Simulation summary

r²SCAN gives BaCeCuS4 in P21/m an electronic DOS at the Fermi energy of 0.19 per eV per atom. r²SCAN gives orthorhombic Zr<sub>3</sub>Co<sub>3</sub>Zn in Cmcm an average volume of zirconium atoms by Bader partitioning of 14.8 Å3, an average volume of cobalt atoms by Bader partitioning of 17.1 Å3 and an average volume of zinc atoms by Bader partitioning of 14.9 Å3. r²SCAN predicts that monoclinic Sc<sub>6</sub>C<sub>2</sub>AsSe<sub>3</sub> in C2/m has a second-order elastic constant C<sub>11</sub> of 193 GPa, a second-order elastic constant C<sub>12</sub> of 46.5 GPa, a second-order elastic constant C<sub>13</sub> of 63.0 GPa, a second-order elastic constant C<sub>22</sub> of 210 GPa, a second-order elastic constant C<sub>23</sub> of 67.2 GPa and a second-order elastic constant C<sub>33</sub> of 192 GPa. HSE06 predicts that monoclinic MnP<sub>4</sub>O<sub>11</sub> in P2<sub>1</sub>/c has a calculated band-gap energy of 5.3 eV. r²SCAN gives Ca2NiRhGa in Imm2 a mean atomic volume of 20 Å³ per atom. r²SCAN predicts that orthorhombic Sn<sub>2</sub>P in Cmcm has a second-order elastic constant C<sub>11</sub> of 118 GPa, a second-order elastic constant C<sub>12</sub> of 64.6 GPa, a second-order elastic constant C<sub>13</sub> of 4.2 GPa, a second-order elastic constant C<sub>22</sub> of 102 GPa, a second-order elastic constant C<sub>23</sub> of 12.1 GPa and a second-order elastic constant C<sub>33</sub> of 137 GPa. HSE06 predicts that tetragonal Tl<sub>6</sub>SI<sub>4</sub> in P4/mnc has a calculated band-gap energy of 2.0 eV. Experiment gives it a band gap of 2.1 eV. r²SCAN predicts that tetragonal TiTa<sub>2</sub>Sn in P4/mmm has an electronic DOS at the Fermi energy of 0.72 per eV per atom.